Simulation summary

The (11-20) surface of hexagonal Pd-Ni compound PdNi (space group P-6m2, #187) (5.4 Å film) was studied in PBE, where its work function equals 4.70 eV.
Within PBE, cubic magnesium zinc aluminum selenide MgZnAl4Se8 (space group F-43m, #216) is found to have a hole mass (harmonic mean over directions) of 0.599 m_e, a shear modulus (Hill average) of 29.20 GPa, a Young's modulus (Hill average) of 75.74 GPa, a highest zone-centre vibration of the computed cell of 366.8 cm⁻¹, a Poisson's ratio (Hill average) of 0.297 and a longitudinal speed of sound in a polycrystal of 4.834 km/s.
Within PBE, a sheet of 1T-HfS2 (space group P-3m1) (1 layer) is found to have an ionization potential of 6.58 eV.
Within HSE06, a neutral sulfur-on-tin antisite defect in a sheet of SnS2 (tin(IV) sulfide) (36-atom cell) is found to have an ionization potential of 7.09 eV.